Computed values

crystal  case  method  remark  infrared intensity (per cell, field normal to the surface) [km/mol]
α-cristobalite SiO2(101) with a single-silanol density of 4.9 nm⁻²  band of the bend of OH bonded to Si (the higher in wavenumber of 2 such; one mode per cell) at the reacting site after the step Ru(chd)(CO)3 → Ru(chd)(CO)2* + CO (chd = 1,3-cyclohexadiene), A_cell = 1.6 nm²  r²SCAN+rVV10  not checked against measurements; the product may have lower forms  0.0